When rhombohedral AlB₄N₃P₂ in #160 is calculated with PET-OMAD-S (machine-learned potential), the single-crystal elastic constant C44 is 138.9 GPa, the ν_VRH is 0.233, the theoretical Vickers hardness (Hv, empirical model) is 20.96 GPa, the longitudinal wave speed cL in a polycrystal is 11.17 km s⁻¹, the vt (polycrystal) is 6.593 km s⁻¹ and the θD from the mean sound velocity is 1043 K.
When orthorhombic aluminium tetraoxycarbide in #36 (uniaxially strained by +1% along [010]) is calculated with HSE06, the computed smallest direct gap is 5.344 eV.
We ran HSE06 on rhombohedral Sn₂ScSbS₅ in #160 and found that its computed smallest direct gap is 0.185 eV.
We ran r2SCAN on cubic HfSeTe in #216 and found that its longitudinal wave speed cL in a polycrystal is 3.045 km s⁻¹, its vt (polycrystal) is 1.762 km s⁻¹ and its θD from the mean sound velocity is 189.0 K.
We ran MS0 on triclinic AlGe in #2 (remark: doubtful: it includes the strain energy of another functional's geometry) and found that its E_f is 0.00 eV/atom.
We ran PBEsol on OsGa3 in P42/mnm (at 9 GPa) (remark: without LO-TO splitting) and found that its ω_max(Γ) is 337 cm^-1.
When orthorhombic NbRh₅ in #65 ((001) in-plane biaxial strain of +1.2%) is calculated with PBEsol, the lowest zone-center optical phonon frequency (negative if imaginary) is 140.4 cm^-1.
We ran LDA+SOC on monoclinic Ni₆Au₃Zn₂Cu in #12 and found that its total magnetic moment per atom is 0.11 μB/atom.